First-principles data

Calculations on the reaction Rh(MeCp)(chd)* + O* → Rh(cyclo[C(CH2)CHCHCHCH])(chd)* + OH* on Rh(211) precovered with 7.9 O per nm² (1.78 nm² cell, chd: 1,3-cyclohexadiene) with r²SCAN+rVV10//rev-vdW-DF2 (remark: the same calculation in rev-vdW-DF2 missed its lab check on clean surfaces' barriers; the layer rearranges into a higher form than its reference, and a lower one may exist; the slab's lower magnetic state isn't used; it binds differently on the clean surface; the clean surface's cell may differ in width) yield a transition-state energy relative to that on the clean surface, both referenced to the gas phase of 2.74 eV.
With RPBE//rev-vdW-DF2, we obtain for the conversion of adsorbed CH₃OH to adsorbed CH₂OH plus adsorbed hydrogen on Ru(0001) covered beforehand by 1.3 COD per nm² (1.59 nm² cell, cod: 1,5-cyclooctadiene) (remark: the clean surface's cell may differ in width) a transition-state energy relative to that on the clean surface, both referenced to the gas phase of 0.23 eV.